First-principles data

LDA (VWN) gives ScInGe2Sb2Te8 [R3m] (remark: doubtful: it includes the strain energy of another functional's geometry) an energy of mixing from ScGeSbTe4 and InGeSbTe4 in the R3m structure of 3.693 meV/atom.